First-principles data

Si (elemental silicon), complex of Ga on a lattice site and Ga on a lattice site, total magnetic moment 1 μB for q = -1 and 0 μB for q = -2 | DD-r2SCAN (remark: the pair isn't bound at some charges; such values missed their lab check) | relaxation energy in charge state -1, from the equilibrium geometry of charge state -2 0.19 eV | mean number of phonons emitted (Huang–Rhys factor) on relaxing in charge state -1 from the charge -2 geometry 8.0 | effective harmonic phonon energy of the q = -1 potential energy curve in the -1/-2 configuration coordinate diagram 24 meV | relaxation energy in charge state -2, from the equilibrium geometry of charge state -1 0.22 eV | mean number of phonons emitted (Huang–Rhys factor) on relaxing in charge state -2 from the charge -1 geometry 7.6 | effective harmonic phonon energy of the q = -2 potential energy curve in the -1/-2 configuration coordinate diagram 29 meV
ZnO (zinc monoxide), Bi substitutional on Zn, total magnetic moment 1 μB for q = +2 and 0 μB for q = +1 | DFT-HSE06 (remark: such values missed their lab check) | relaxation energy in charge state +2, from the equilibrium geometry of charge state +1 0.67 eV | mean number of phonons emitted (Huang–Rhys factor) on relaxing in charge state +2 from the charge +1 geometry 15 | effective harmonic phonon energy of the q = +2 potential energy curve in the +2/+1 configuration coordinate diagram 39 meV | relaxation energy in charge state +1, from the equilibrium geometry of charge state +2 0.72 eV | mean number of phonons emitted (Huang–Rhys factor) on relaxing in charge state +1 from the charge +2 geometry 16 | effective harmonic phonon energy of the q = +1 potential energy curve in the +2/+1 configuration coordinate diagram 40 meV
cubic yttrium sesquioxide in No. 206, Ni substitutional on Y, Y site type: 6 × O at mean 2.28 Å, spin polarization 1 μB at q = -2 and 0 μB at q = -3, metastable minimum used for q = -3 | DD-r2SCAN (remark: it has rearranged away from the named sites; such values missed their lab check) | relaxation energy in charge state -2, from the equilibrium geometry of charge state -3 1.48 eV | mean number of phonons emitted (Huang–Rhys factor) on relaxing in charge state -2 from the charge -3 geometry 47 | effective harmonic phonon energy of the q = -2 potential energy curve in the -2/-3 configuration coordinate diagram 28 meV | effective harmonic phonon energy of the q = -3 potential energy curve in the -2/-3 configuration coordinate diagram 22 meV
α-aluminum(III) oxide, complex of a Mg substitutional on Al and an O-site vacancy, total magnetic moment 0 μB for q = +1 and 1 μB for q = 0 | DFT-HSE06 (remark: such values missed their lab check) | relaxation energy in charge state +1, from the equilibrium geometry of charge state 0 1.57 eV | mean number of phonons emitted (Huang–Rhys factor) on relaxing in charge state +1 from the charge 0 geometry 25 | effective harmonic phonon energy of the q = +1 potential energy curve in the +1/0 configuration coordinate diagram 55 meV | relaxation energy in charge state 0, from the equilibrium geometry of charge state +1 1.57 eV | mean number of phonons emitted (Huang–Rhys factor) on relaxing in charge state 0 from the charge +1 geometry 25 | effective harmonic phonon energy of the q = 0 potential energy curve in the +1/0 configuration coordinate diagram 56 meV
GaN (gallium mononitride), complex of interstitial H and a N interstitial, total magnetic moment 0 μB for q = +2 and 1 μB for q = +1 | DD-r2SCAN (remark: a lower electronic state was found; the pair isn't bound at some charges; such values missed their lab check) | relaxation energy in charge state +2, from the equilibrium geometry of charge state +1 0.77 eV | mean number of phonons emitted (Huang–Rhys factor) on relaxing in charge state +2 from the charge +1 geometry 23 | effective harmonic phonon energy of the q = +2 potential energy curve in the +2/+1 configuration coordinate diagram 29 meV | relaxation energy in charge state +1, from the equilibrium geometry of charge state +2 1.10 eV | mean number of phonons emitted (Huang–Rhys factor) on relaxing in charge state +1 from the charge +2 geometry 26 | effective harmonic phonon energy of the q = +1 potential energy curve in the +2/+1 configuration coordinate diagram 40 meV
monoclinic zirconium(IV) oxide, Zn substitutional on Zr, total magnetic moment 2 μB for q = +2 and 1 μB for q = +1 | DFT-HSE06 (remark: the same atoms are lower as another defect; one charge is never the lowest (negative U); from an extrapolated curve; such values missed their lab check) | relaxation energy in charge state +2, from the equilibrium geometry of charge state +1 1.18 eV | mean number of phonons emitted (Huang–Rhys factor) on relaxing in charge state +2 from the charge +1 geometry 36
4H-carborundum, complex of a Sc substitutional on Si and a C interstitial, at the k site of Si, total magnetic moment 0 μ_B for q = +1 and 1 μ_B for q = 0 | HISS (remark: a lower electronic state was found; such values missed their lab check) | relaxation energy in charge state +1, from the equilibrium geometry of charge state 0 0.83 eV | mean number of phonons emitted (Huang–Rhys factor) on relaxing in charge state +1 from the charge 0 geometry 20 | effective harmonic phonon energy of the q = +1 potential energy curve in the +1/0 configuration coordinate diagram 39 meV | relaxation energy in charge state 0, from the equilibrium geometry of charge state +1 0.80 eV | mean number of phonons emitted (Huang–Rhys factor) on relaxing in charge state 0 from the charge +1 geometry 16 | effective harmonic phonon energy of the q = 0 potential energy curve in the +1/0 configuration coordinate diagram 47 meV
monoclinic hafnium(IV) oxide in No. 14, complex of a Si substitutional on Hf and a Si substitutional on Hf, overall spin moment 0 μB when the defect charge is -2, 1 μB when it is -3, metastable arrangement when it is -2 | DFT-r2SCAN (remark: a lower electronic state was found; one charge is never the lowest (negative U); the pair isn't bound at some charges; one charge would lose its carrier to a band; such values missed their lab check) | relaxation energy in charge state -2, from the equilibrium geometry of charge state -3 1.78 eV
AlN (aluminium nitride), K substitutional on Al, total magnetic moment 1 μB for q = -1 and 0 μB for q = -2 | DFT-r2SCAN (remark: such values missed their lab check) | relaxation energy in charge state -1, from the equilibrium geometry of charge state -2 0.50 eV | mean number of phonons emitted (Huang–Rhys factor) on relaxing in charge state -1 from the charge -2 geometry 11 | effective harmonic phonon energy of the q = -1 potential energy curve in the -1/-2 configuration coordinate diagram 34 meV | relaxation energy in charge state -2, from the equilibrium geometry of charge state -1 0.80 eV | mean number of phonons emitted (Huang–Rhys factor) on relaxing in charge state -2 from the charge -1 geometry 17 | effective harmonic phonon energy of the q = -2 potential energy curve in the -1/-2 configuration coordinate diagram 40 meV
rutile germanium(IV) oxide, Zn substitutional on Ge, overall spin moment 2 μB when the defect charge is 0, 1 μB when it is -1, metastable arrangement when it is 0 | HISS (remark: a lower electronic state was found; such values missed their lab check) | relaxation energy in charge state 0, from the equilibrium geometry of charge state -1 1.64 eV | mean number of phonons emitted (Huang–Rhys factor) on relaxing in charge state 0 from the charge -1 geometry 42 | effective harmonic phonon energy of the q = 0 potential energy curve in the 0/-1 configuration coordinate diagram 35 meV | relaxation energy in charge state -1, from the equilibrium geometry of charge state 0 1.59 eV | mean number of phonons emitted (Huang–Rhys factor) on relaxing in charge state -1 from the charge 0 geometry 42 | effective harmonic phonon energy of the q = -1 potential energy curve in the 0/-1 configuration coordinate diagram 33 meV
monoclinic gallium sesquioxide, complex of a C substitutional on O and an O-site vacancy, first O site 3-coordinate by Ga, mean 1.91 Å, second O site 4-coordinate by Ga, mean 2.01 Å, spin-only moments 0 μB (charge +2) and 1 μB (charge +1), charge +2 in a higher-lying local minimum | DD-r2SCAN (remark: one charge is never the lowest (negative U); such values missed their lab check) | relaxation energy in charge state +2, from the equilibrium geometry of charge state +1 0.98 eV | mean number of phonons emitted (Huang–Rhys factor) on relaxing in charge state +2 from the charge +1 geometry 21 | effective harmonic phonon energy of the q = +2 potential energy curve in the +2/+1 configuration coordinate diagram 40 meV | relaxation energy in charge state +1, from the equilibrium geometry of charge state +2 0.99 eV | mean number of phonons emitted (Huang–Rhys factor) on relaxing in charge state +1 from the charge +2 geometry 21 | effective harmonic phonon energy of the q = +1 potential energy curve in the +2/+1 configuration coordinate diagram 40 meV
beta-trisilicon tetranitride in No. 176, complex of a C substitutional on Si and a Ti substitutional on Si, overall spin moment 1 μB when the defect charge is -1, 0 μB when it is -2, metastable arrangement when it is -2 | DFT-HSE06 (remark: it has rearranged away from the named sites; a lower electronic state was found; such values missed their lab check) | relaxation energy in charge state -1, from the equilibrium geometry of charge state -2 1.87 eV | relaxation energy in charge state -2, from the equilibrium geometry of charge state -1 1.55 eV
α-quartz silicon(IV) oxide, complex of a B substitutional on Si and interstitial Cu, total magnetic moment 0 μB for q = 0 and 1 μB for q = -1 | HISS (remark: one charge is never the lowest (negative U); from an extrapolated curve; such values missed their lab check) | relaxation energy in charge state -1, from the equilibrium geometry of charge state 0 2.33 eV | mean number of phonons emitted (Huang–Rhys factor) on relaxing in charge state -1 from the charge 0 geometry 63
bixbyite diindium trioxide in No. 206, complex of an In-site vacancy and interstitial F, In site type: 6 × O at mean 2.19 Å, spin polarization 2 μB at q = 0 and 1 μB at q = -1 | DD-r2SCAN (remark: the same atoms are lower as another defect; one charge is never the lowest (negative U); such values missed their lab check) | relaxation energy in charge state 0, from the equilibrium geometry of charge state -1 1.51 eV | mean number of phonons emitted (Huang–Rhys factor) on relaxing in charge state 0 from the charge -1 geometry 50 | effective harmonic phonon energy of the q = 0 potential energy curve in the 0/-1 configuration coordinate diagram 28 meV | effective harmonic phonon energy of the q = -1 potential energy curve in the 0/-1 configuration coordinate diagram 33 meV
rhombohedral perovskite lanthanum aluminium oxide, N substitutional on O, overall spin moment 0 μB when the defect charge is +3, 1 μB when it is +2, metastable arrangement when it is +3 | DFT-HSE06 (remark: a lower electronic state was found; one charge is never the lowest (negative U); such values missed their lab check) | relaxation energy in charge state +3, from the equilibrium geometry of charge state +2 1.41 eV
ordered Hf$_{0.5}$Zr$_{0.5}$O$_{2}$ in No. 7, complex of a La substitutional on Zr and an O-site vacancy, on the O sublattice with 1 Hf and 2 Zr neighbours, average bond length 2.11 Å, total magnetization 1 μB for q = +2 and 0 μB for q = +1 | DFT-HSE06 (remark: from an extrapolated curve; such values missed their lab check) | relaxation energy in charge state +2, from the equilibrium geometry of charge state +1 1.05 eV | mean number of phonons emitted (Huang–Rhys factor) on relaxing in charge state +2 from the charge +1 geometry 30
cassiterite (tin(IV) oxide), Ag substitutional on Sn, total magnetic moment 2 μB for q = -1 and 1 μB for q = -2 | DFT-r2SCAN (remark: one charge would lose its carrier to a band; from an extrapolated curve; such values missed their lab check) | relaxation energy in charge state -2, from the equilibrium geometry of charge state -1 0.78 eV | mean number of phonons emitted (Huang–Rhys factor) on relaxing in charge state -2 from the charge -1 geometry 14
antiferrodistortive strontium titanium trioxide, Cr substitutional on Ti, total magnetic moment 1 μB for q = +1 and 2 μB for q = 0 | DD-r2SCAN (remark: depends on the cell's size; may include a distortion of the host itself; such values missed their lab check) | relaxation energy in charge state +1, from the equilibrium geometry of charge state 0 1.06 eV | mean number of phonons emitted (Huang–Rhys factor) on relaxing in charge state +1 from the charge 0 geometry 26 | effective harmonic phonon energy of the q = +1 potential energy curve in the +1/0 configuration coordinate diagram 33 meV | relaxation energy in charge state 0, from the equilibrium geometry of charge state +1 1.23 eV | mean number of phonons emitted (Huang–Rhys factor) on relaxing in charge state 0 from the charge +1 geometry 32 | effective harmonic phonon energy of the q = 0 potential energy curve in the +1/0 configuration coordinate diagram 32 meV
2H-tungsten(IV) sulfide, Ti substitutional on W, total magnetic moment 0 μB for q = 0 and 1 μB for q = -1 | DD-r2SCAN (remark: such values missed their lab check) | relaxation energy in charge state 0, from the equilibrium geometry of charge state -1 0.01 eV | mean number of phonons emitted (Huang–Rhys factor) on relaxing in charge state 0 from the charge -1 geometry 0.38 | effective harmonic phonon energy of the q = 0 potential energy curve in the 0/-1 configuration coordinate diagram 17 meV | relaxation energy in charge state -1, from the equilibrium geometry of charge state 0 0.01 eV | mean number of phonons emitted (Huang–Rhys factor) on relaxing in charge state -1 from the charge 0 geometry 0.37 | effective harmonic phonon energy of the q = -1 potential energy curve in the 0/-1 configuration coordinate diagram 17 meV
C (carbon) in No. 227, Zn on a lattice site, total magnetic moment 1 μB for q = -1 and 0 μB for q = -2 | DFT-HSE06 (remark: such values missed their lab check) | relaxation energy in charge state -1, from the equilibrium geometry of charge state -2 0.15 eV | mean number of phonons emitted (Huang–Rhys factor) on relaxing in charge state -1 from the charge -2 geometry 2.6 | effective harmonic phonon energy of the q = -1 potential energy curve in the -1/-2 configuration coordinate diagram 59 meV | relaxation energy in charge state -2, from the equilibrium geometry of charge state -1 0.16 eV | mean number of phonons emitted (Huang–Rhys factor) on relaxing in charge state -2 from the charge -1 geometry 2.5 | effective harmonic phonon energy of the q = -2 potential energy curve in the -1/-2 configuration coordinate diagram 62 meV
rutile titanium(IV) oxide, Cu substitutional on Ti, total magnetic moment 4 μB for q = +1 and 3 μB for q = 0 | HISS (remark: the same atoms are lower as another defect; depends on the cell's size; from an extrapolated curve; such values missed their lab check) | relaxation energy in charge state +1, from the equilibrium geometry of charge state 0 1.43 eV | mean number of phonons emitted (Huang–Rhys factor) on relaxing in charge state +1 from the charge 0 geometry 37
sinoite (disilicon dinitride oxide), O on the N site, total magnetic moment 0 μB for q = +1 and 1 μB for q = 0 | DD-r2SCAN (remark: one charge is never the lowest (negative U); such values missed their lab check) | relaxation energy in charge state +1, from the equilibrium geometry of charge state 0 3.09 eV
MgO (magnesium monoxide), Pt substitutional on Mg, total magnetic moment 1 μB for q = +1 and 2 μB for q = 0 | DFT-r2SCAN (remark: such values missed their lab check) | relaxation energy in charge state +1, from the equilibrium geometry of charge state 0 1.48 eV | mean number of phonons emitted (Huang–Rhys factor) on relaxing in charge state +1 from the charge 0 geometry 21 | effective harmonic phonon energy of the q = +1 potential energy curve in the +1/0 configuration coordinate diagram 64 meV | relaxation energy in charge state 0, from the equilibrium geometry of charge state +1 1.65 eV | mean number of phonons emitted (Huang–Rhys factor) on relaxing in charge state 0 from the charge +1 geometry 25 | effective harmonic phonon energy of the q = 0 potential energy curve in the +1/0 configuration coordinate diagram 62 meV